Calculated properties

PET-OMAD-S+D3(BJ) (machine-learned potential) run on S3 Sb2 (C2/m, No. 12), 2D sheet, layer count 1 finished: cleavage energy = 0.54 J/m²
LDA run on Sn3GeSe8 (P-3m1), sheet, 2 layers finished: cleavage energy = 0.24 J/m²